Relaxed structures from a DFT study of interstitial Be at the P core of the 90° Shockley partial in InP (F-43m)

They can include metastable forms and reference structures, such as a clean host or a free molecule. Learned potentials proposed many of the starting structures, and made any amorphous part.

The defect in the dipole's cell (BeIn288P288, charge +1, net moment 1 μB), relaxed in r2SCAN:
577
Lattice="20.4103 -20.5032 0.021 22.9027 20.5032 -0.0398 0 0 16.707" pbc="T T T"
In 23.626 -16.661 0.014
P 16.287 -14.088 0.016
In 18.707 -13.236 0.015
P 11.42 -10.685 0.031
P 18.674 -10.677 0.009
In 21.088 -9.823 0.005
P 21.127 -7.264 0.002
In 30.646 -6.499 0.012
In 8.954 -6.39 0.024
P 30.649 -3.958 -0.009
P 37.7 -3.912 -0.01
P 8.861 -3.83 0.027
In 3.978 -2.987 0.014
P 3.598 -0.439 0.045
P 36.892 2.946 0
P 15.007 3.112 -0.009
In 17.383 3.914 -0.004
In 39.311 3.859 -0.014
P 31.888 6.343 0.032
P 24.598 6.416 -0.011
P 17.442 6.456 0.002
In 34.314 7.232 0.006
In 19.835 7.291 -0.009
In 27.021 7.256 -0.005
P 12.651 9.808 -0.02
P 19.844 9.841 -0.002
P 27.055 9.818 -0.006
In 15.041 10.656 0.027
In 22.24 10.697 -0.011
In 29.473 10.671 0.008
P 29.443 13.236 -0.01
P 22.19 13.255 -0.012
In 17.39 14.04 -0.01
In 24.595 14.103 -0.018
P 24.47 16.661 -0.031
In 19.653 17.503 -0.029
In 8.183 0.437 0.078
In 31.875 3.76 0.087
P 14.997 13.207 0.074
In 33.023 -3.163 0.167
In 14.542 0.602 0.199
P 33.004 -0.615 0.382
Be 34.721 -0.515 1.346
In 12.065 0.607 1.483
P 12.755 -3.732 1.94
In 12.672 -6.313 2.037
P 22.921 -0.429 2.048
In 25.367 0.44 1.974
P 11.433 3.046 2.029
In 9.07 7.302 2.038
P 22.897 20.061 2.043
P 17.638 -17.506 2.106
In 20.05 -16.65 2.103
P 19.921 -14.096 2.099
P 27.09 -14.049 2.07
In 15.034 -13.275 2.109
In 22.325 -13.243 2.094
P 15.035 -10.694 2.099
P 22.281 -10.688 2.09
P 29.457 -10.662 2.074
In 31.87 -9.876 2.085
In 10.216 -9.78 2.121
In 17.461 -9.827 2.099
In 24.678 -9.827 2.088
P 17.509 -7.259 2.101
P 24.699 -7.274 2.085
P 31.858 -7.337 2.081
P 10.233 -7.192 2.109
In 19.935 -6.405 2.092
In 27.095 -6.431 2.081
P 27.176 -3.876 2.075
P 5.23 -3.826 2.113
P 20.083 -3.844 2.094
In 29.565 -3.05 2.087
In 36.6 -3.122 2.128
In 22.507 -2.97 2.073
In 7.65 -2.93 2.15
In 15.278 -2.931 2.06
P 36.547 -0.562 2.071
P 29.821 -0.493 2.059
P 15.896 -0.442 2.114
In 4.795 0.434 2.14
In 18.267 0.432 2.101
In 40.901 0.452 2.054
P 4.399 2.977 2.079
P 18.506 2.988 2.08
P 25.706 2.985 2.053
In 35.58 3.682 2.111
In 28.165 3.805 2.06
In 6.753 3.912 2.051
In 20.9 3.859 2.077
In 13.794 3.956 2.054
P 35.514 6.288 2.084
P 21.005 6.415 2.08
P 28.244 6.376 2.074
P 13.846 6.487 2.082
In 30.677 7.224 2.122
In 16.25 7.282 2.09
In 23.406 7.28 2.078
P 16.246 9.828 2.106
P 23.438 9.839 2.079
P 30.707 9.807 2.095
In 18.64 10.673 2.087
In 25.848 10.693 2.079
P 18.59 13.225 2.087
P 25.815 13.255 2.074
In 20.977 14.093 2.078
In 28.231 14.116 2.081
P 20.847 16.65 2.066
In 23.238 17.51 2.057
In 34.223 -6.443 2.195
P 33.039 2.844 2.227
P 34.177 -3.874 2.308
P 7.241 -0.388 2.266
In 32.116 0.447 2.602
P 12.326 -0.429 3.854
P 30.644 -4.063 4.138
In 11.639 -2.893 4.093
In 28.706 0.439 4.113
P 14.928 2.977 4.12
P 7.883 3.107 4.147
In 24.501 3.855 4.145
In 10.269 3.953 4.123
P 10.264 6.492 4.121
P 21.236 -17.519 4.195
In 23.632 -16.657 4.192
P 16.298 -14.081 4.194
P 23.513 -14.104 4.184
In 18.717 -13.234 4.187
In 25.904 -13.243 4.176
P 11.422 -10.694 4.199
P 18.68 -10.678 4.183
P 25.856 -10.694 4.174
In 28.251 -9.863 4.165
In 13.833 -9.777 4.178
In 21.092 -9.827 4.179
P 21.127 -7.27 4.177
P 28.245 -7.323 4.166
P 13.858 -7.192 4.157
In 30.657 -6.586 4.171
In 16.306 -6.369 4.185
In 23.53 -6.406 4.173
In 9.03 -6.252 4.197
P 23.653 -3.851 4.168
P 37.743 -3.919 4.232
P 16.421 -3.804 4.192
P 9.069 -3.643 4.203
In 3.946 -2.998 4.191
In 18.887 -2.965 4.176
In 26.054 -2.994 4.165
P 3.556 -0.453 4.176
P 19.338 -0.432 4.231
P 26.343 -0.443 4.153
P 39.784 -0.423 4.171
In 1.158 0.436 4.165
In 14.717 0.406 4.194
In 21.768 0.44 4.166
In 37.391 0.502 4.222
P 29.349 2.939 4.183
P 22.082 2.988 4.159
P 36.908 3.003 4.201
In 17.315 3.842 4.159
In 39.339 3.872 4.16
P 31.881 6.335 4.233
P 17.41 6.4 4.173
P 24.614 6.417 4.158
In 34.314 7.221 4.171
In 12.66 7.303 4.168
In 19.806 7.257 4.167
In 27.034 7.275 4.155
P 12.646 9.841 4.169
P 19.829 9.812 4.171
P 27.08 9.844 4.161
In 15.047 10.651 4.192
In 22.225 10.679 4.168
In 29.502 10.721 4.172
P 15.021 13.197 4.229
P 22.178 13.236 4.165
P 29.511 13.304 4.161
In 17.411 14.035 4.195
In 24.58 14.089 4.161
P 24.447 16.644 4.151
In 19.678 17.523 4.168
In 31.86 3.756 4.316
In 32.926 -3.091 4.425
In 8.369 0.591 4.383
P 32.223 -0.611 5.083
In 10.854 0.596 5.64
P 30.155 -0.636 5.941
In 29.582 -3.133 6.216
P 36.173 -0.492 6.183
In 40.952 0.453 6.25
P 11.442 3.041 6.176
P 25.676 3.007 6.25
In 20.888 3.844 6.244
In 13.83 3.869 6.219
In 28.118 3.865 6.236
P 13.841 6.422 6.234
In 9.069 7.292 6.218
In 23.403 7.267 6.245
In 25.845 10.676 6.249
P 25.805 13.236 6.246
In 28.219 14.094 6.241
In 23.25 17.513 6.249
P 22.948 20.07 6.245
P 17.634 -17.508 6.298
In 20.045 -16.648 6.289
P 19.918 -14.093 6.281
P 27.089 -14.061 6.276
In 15.08 -13.217 6.283
In 22.324 -13.243 6.275
P 15.053 -10.652 6.266
P 22.281 -10.687 6.27
P 29.453 -10.668 6.255
In 31.857 -9.864 6.28
In 10.217 -9.78 6.283
In 17.479 -9.812 6.27
In 24.68 -9.827 6.261
P 17.52 -7.253 6.262
P 24.703 -7.275 6.261
P 31.848 -7.325 6.283
P 10.232 -7.192 6.28
In 34.237 -6.504 6.342
In 19.942 -6.403 6.265
In 27.105 -6.448 6.259
In 12.668 -6.308 6.267
P 5.208 -3.855 6.267
P 27.185 -3.896 6.25
P 20.08 -3.847 6.259
P 12.738 -3.723 6.272
In 22.5 -2.977 6.259
In 36.525 -3.043 6.28
In 7.616 -2.932 6.264
In 15.239 -2.916 6.301
P 6.998 -0.443 6.303
P 22.885 -0.435 6.272
In 4.636 0.426 6.296
In 18.106 0.439 6.306
In 25.277 0.471 6.263
P 4.39 2.982 6.264
P 18.481 2.982 6.251
In 6.758 3.895 6.257
In 35.664 3.856 6.308
P 20.999 6.404 6.253
P 28.227 6.42 6.256
P 35.564 6.412 6.268
In 16.233 7.265 6.259
In 30.663 7.258 6.295
P 16.24 9.814 6.276
P 23.434 9.826 6.253
P 30.702 9.831 6.266
In 18.64 10.648 6.264
P 18.605 13.197 6.274
In 20.985 14.087 6.258
P 20.863 16.644 6.255
P 34.193 -3.956 6.427
P 15.646 -0.378 6.419
P 33.239 2.947 6.412
In 33.863 0.47 6.767
P 10.576 -0.445 8.007
P 26.596 -0.428 8.243
In 29.076 0.445 8.154
In 37.371 0.394 8.238
In 28.279 -9.816 8.343
P 28.301 -7.263 8.347
P 13.886 -7.227 8.337
In 23.539 -6.399 8.349
P 30.782 -3.868 8.338
P 23.679 -3.838 8.342
In 26.084 -2.96 8.326
In 11.272 -2.912 8.261
P 39.771 -0.449 8.319
In 21.717 0.448 8.344
P 7.947 2.98 8.315
P 22.058 2.992 8.343
P 29.383 2.98 8.294
P 15.005 3.11 8.332
In 10.296 3.915 8.261
In 17.38 3.912 8.342
In 24.477 3.869 8.336
In 39.309 3.857 8.349
P 24.593 6.423 8.344
P 10.26 6.456 8.296
P 17.441 6.454 8.347
In 12.663 7.262 8.317
In 19.835 7.286 8.345
In 27.014 7.265 8.349
P 12.652 9.801 8.328
P 27.052 9.824 8.346
In 22.241 10.689 8.345
P 22.191 13.246 8.348
P 29.443 13.239 8.338
In 24.596 14.095 8.34
P 24.473 16.651 8.336
In 19.654 17.497 8.339
P 21.243 -17.519 8.379
In 23.634 -16.651 8.372
P 16.287 -14.088 8.375
P 23.523 -14.095 8.364
In 18.707 -13.234 8.369
In 25.905 -13.201 8.352
P 11.417 -10.671 8.381
P 18.676 -10.674 8.363
P 25.877 -10.654 8.351
In 13.84 -9.799 8.361
In 21.09 -9.821 8.357
P 21.13 -7.261 8.355
In 8.953 -6.381 8.369
In 16.326 -6.397 8.355
In 30.702 -6.432 8.362
P 37.704 -3.922 8.361
P 8.859 -3.824 8.364
P 16.467 -3.842 8.351
In 3.979 -2.993 8.368
In 18.909 -2.984 8.354
P 3.581 -0.45 8.433
P 19.312 -0.446 8.363
In 1.168 0.434 8.402
In 8.198 0.409 8.357
P 36.897 2.934 8.371
In 31.865 3.783 8.437
P 31.882 6.361 8.381
In 34.307 7.25 8.355
P 19.844 9.835 8.357
In 15.046 10.639 8.368
In 29.472 10.677 8.356
P 15.008 13.187 8.413
In 17.397 14.033 8.35
In 14.547 0.601 8.548
In 33.186 -3.084 8.593
P 33.936 -0.615 9.212
In 12.039 0.63 9.771
P 35.98 -0.621 10.142
P 12.739 -3.71 10.297
P 29.991 -0.497 10.303
In 25.36 0.448 10.336
P 27.096 -14.069 10.427
In 22.324 -13.237 10.448
P 22.286 -10.682 10.443
P 29.45 -10.678 10.427
In 31.861 -9.9 10.431
In 24.684 -9.821 10.44
P 31.842 -7.365 10.431
P 24.714 -7.267 10.434
In 19.936 -6.405 10.445
In 27.112 -6.422 10.428
In 12.668 -6.297 10.393
P 27.209 -3.865 10.411
P 20.083 -3.844 10.448
In 22.506 -2.968 10.425
In 29.605 -3.042 10.412
In 15.267 -2.938 10.42
P 22.919 -0.426 10.408
In 40.868 0.446 10.428
P 4.416 2.976 10.435
P 18.492 2.989 10.437
P 25.698 2.993 10.407
P 11.436 3.063 10.35
In 35.545 3.714 10.44
In 28.154 3.822 10.412
In 6.776 3.89 10.375
In 20.89 3.858 10.437
In 13.799 3.964 10.389
P 35.509 6.312 10.43
P 21 6.413 10.438
P 28.24 6.389 10.428
P 13.847 6.492 10.427
In 9.073 7.287 10.379
In 16.253 7.278 10.438
In 23.402 7.278 10.437
P 23.437 9.836 10.437
P 30.704 9.821 10.445
In 18.639 10.672 10.445
In 25.849 10.689 10.436
P 25.818 13.25 10.431
In 20.976 14.087 10.435
In 28.233 14.109 10.432
P 20.846 16.643 10.43
In 23.236 17.508 10.417
P 22.868 20.057 10.422
P 17.644 -17.508 10.464
In 20.051 -16.645 10.463
P 19.92 -14.093 10.454
In 15.03 -13.267 10.461
P 15.035 -10.688 10.453
In 10.215 -9.772 10.472
In 17.462 -9.825 10.452
P 17.511 -7.259 10.455
P 10.232 -7.185 10.457
P 5.234 -3.832 10.466
In 36.515 -3.133 10.457
In 7.656 -2.952 10.491
P 15.847 -0.441 10.499
In 4.808 0.434 10.487
In 18.23 0.436 10.479
In 30.671 7.242 10.47
P 16.247 9.821 10.454
P 18.586 13.225 10.452
In 34.225 -6.549 10.55
P 7.267 -0.403 10.576
P 33.025 2.886 10.569
P 34.169 -4.014 10.706
In 32.297 0.423 10.885
P 12.176 -0.393 12.209
P 39.581 -0.437 12.442
In 28.807 0.421 12.363
In 37.096 0.418 12.411
In 10.312 3.963 12.449
P 21.249 -17.52 12.547
In 23.642 -16.653 12.541
P 16.28 -14.105 12.541
P 23.513 -14.104 12.536
In 18.7 -13.247 12.539
In 25.905 -13.25 12.525
P 18.675 -10.688 12.535
P 25.852 -10.701 12.526
In 28.247 -9.873 12.518
In 13.833 -9.771 12.531
In 21.087 -9.832 12.53
P 21.13 -7.274 12.526
P 28.237 -7.334 12.517
P 13.858 -7.185 12.509
In 30.65 -6.605 12.523
In 16.309 -6.369 12.54
In 23.534 -6.405 12.518
P 30.621 -4.084 12.481
P 16.423 -3.805 12.546
P 23.666 -3.849 12.509
In 3.956 -3.003 12.543
In 18.889 -2.966 12.531
In 26.068 -2.987 12.495
In 11.609 -2.9 12.452
P 3.581 -0.455 12.53
P 26.421 -0.441 12.469
In 1.173 0.435 12.515
In 21.767 0.439 12.525
P 29.349 2.941 12.518
P 14.906 2.988 12.474
P 22.079 2.988 12.516
P 36.86 2.966 12.51
P 7.924 3.12 12.505
In 17.307 3.843 12.518
In 39.3 3.84 12.497
In 24.499 3.855 12.503
P 17.402 6.401 12.531
P 24.613 6.416 12.515
P 10.267 6.493 12.473
In 34.312 7.233 12.521
In 12.666 7.301 12.517
In 19.801 7.256 12.524
In 27.034 7.272 12.516
P 12.645 9.834 12.519
P 19.827 9.812 12.529
P 27.08 9.84 12.519
In 22.225 10.677 12.524
In 29.501 10.716 12.53
P 22.18 13.234 12.521
P 29.508 13.298 12.517
In 17.39 14.06 12.543
In 24.583 14.087 12.515
P 24.455 16.643 12.504
In 19.638 17.524 12.504
P 11.422 -10.684 12.552
In 9.03 -6.275 12.552
P 37.691 -3.885 12.573
P 9.059 -3.666 12.552
P 19.334 -0.432 12.588
In 14.635 0.428 12.554
In 31.835 3.792 12.638
P 31.875 6.364 12.579
In 15.055 10.62 12.553
P 15.025 13.156 12.598
In 8.289 0.615 12.686
In 32.913 -3.144 12.761
P 32.205 -0.653 13.298
P 30.174 -0.651 14.247
In 10.978 0.628 14.179
In 40.871 0.443 14.506
P 17.617 -17.513 14.627
In 20.034 -16.657 14.63
P 19.907 -14.102 14.63
P 27.092 -14.066 14.625
In 15.079 -13.219 14.629
In 22.314 -13.249 14.625
P 15.054 -10.654 14.615
P 22.273 -10.693 14.622
P 29.448 -10.68 14.609
In 31.853 -9.877 14.632
In 10.22 -9.786 14.643
In 17.48 -9.815 14.622
In 24.671 -9.832 14.61
P 17.525 -7.256 14.613
P 24.692 -7.28 14.61
P 31.831 -7.342 14.639
P 10.233 -7.197 14.64
In 27.092 -6.454 14.605
In 19.947 -6.405 14.614
In 12.669 -6.312 14.62
P 27.162 -3.901 14.593
P 5.218 -3.85 14.625
P 20.092 -3.85 14.606
P 12.736 -3.72 14.619
In 29.559 -3.144 14.551
In 7.638 -2.968 14.623
In 22.514 -2.979 14.603
In 36.474 -3.029 14.643
P 36.106 -0.471 14.572
P 22.928 -0.44 14.607
In 4.683 0.437 14.629
In 25.333 0.456 14.585
P 4.406 2.985 14.612
P 18.474 2.982 14.607
P 25.686 2.998 14.599
P 11.432 3.092 14.553
In 20.885 3.844 14.599
In 28.128 3.845 14.585
In 6.772 3.895 14.628
In 13.849 3.884 14.59
In 35.656 3.854 14.63
P 13.837 6.433 14.595
P 20.997 6.404 14.608
P 28.233 6.405 14.611
P 35.565 6.41 14.613
In 9.073 7.283 14.575
In 16.235 7.265 14.624
In 23.403 7.266 14.602
P 16.24 9.813 14.647
P 23.436 9.827 14.609
P 30.703 9.828 14.625
In 18.635 10.659 14.615
In 25.848 10.676 14.607
P 18.594 13.211 14.617
P 25.81 13.238 14.601
In 20.978 14.095 14.605
In 28.224 14.094 14.6
P 20.849 16.654 14.586
In 23.238 17.519 14.587
P 22.895 20.071 14.551
In 34.224 -6.533 14.694
In 15.242 -2.914 14.654
P 7.084 -0.448 14.67
In 18.088 0.439 14.654
P 33.219 2.997 14.72
In 30.665 7.254 14.656
P 34.161 -3.992 14.774
P 15.615 -0.37 14.757
In 33.752 0.513 14.928
P 10.549 -0.468 16.448
In 29.116 0.419 16.511
In 11.283 -2.948 16.624
P 26.617 -0.44 16.592
P 39.813 -0.442 16.632
In 37.428 0.428 16.574
P 29.397 2.96 16.648
P 21.234 -17.526 16.717
P 23.513 -14.106 16.711
In 25.893 -13.212 16.701
P 25.857 -10.669 16.7
In 13.842 -9.808 16.712
In 28.258 -9.846 16.696
P 28.251 -7.302 16.701
P 13.89 -7.236 16.685
In 16.329 -6.398 16.705
In 23.535 -6.402 16.703
P 16.474 -3.842 16.697
P 23.676 -3.842 16.695
In 18.919 -2.985 16.7
In 26.082 -2.966 16.681
P 19.336 -0.449 16.687
In 1.161 0.427 16.704
In 21.743 0.442 16.673
P 7.942 2.997 16.696
P 22.066 2.989 16.69
In 10.293 3.929 16.67
In 24.486 3.861 16.685
P 10.26 6.465 16.662
In 12.664 7.269 16.685
